Ba2Ag2NiO2Se2 (I4/mmm, #139), Sb-for-Se substitution, 1 in 8
functional: PBEsol
substitutional energy: 1.7 eV

WMnFeAl (F-43m, #216), (1 1 0) surface, 6.2 Å film
functional: PBEsol
calculated bandgap: 0.0 eV

YRu2Zn2C (P4/mmm, #123), Cl-for-C substitution, 1 in 4
functional: AM05
density of states N(E) averaged over approximately EF ± 0.4 eV: 0.451 states/eV per atom

Zr4AsN2S (P-6m2, #187), (11-20) surface, 6.8 Å film
functional: vdW-DF2
density of states N(E) averaged over approximately EF ± 0.2 eV: 0.584 states/eV per atom

Ag2AuVS4 (I-42m, #121), (1 0 0) surface, 5.5 Å film
functional: HSEsol+SOC
calculated Eg^dir: 1.960 eV

ordered Sr0.75Ca0.25O (Pm-3m, #221), S-for-O substitution (next to 6 Sr), 1 in 16
functional: r2SCAN
substitutional energy: 3.0 eV

Zr2WGe2 (P4/mbm)
functional: r2SCAN+SOC
ΔHf: -0.6 eV/atom

In2Ga6P7As (R3m, #160), Hg-for-Ga substitution (site 6 of 6), 1 in 18
functional: PBEsol
substitutional energy: 1.6 eV

Hf2Se3 (P21/m)
functional: r2SCAN
V/N: 23 Å^3/atom

NaCrSe2 (R3m, #160), (11-20) surface, 3.7 Å film
functional: LDA
largest local magnetic moment (spin contribution): 3.331 Bohr magnetons

Cu2ZnSnSe4 (I-42m)
functional: r2SCAN
lattice constant a: 5.694 angstrom
c-axis length: 11.40 angstrom
experiment: a = 5.681, c = 11.34 Å (stannite, 300 K)

Ta5NbS8 (Pm)
functional: r2SCAN
Nb–neighbour distance averaged over the 8 closest atoms: 2.617 angstrom
Ta–neighbour distance averaged over the 8 closest atoms: 2.610 angstrom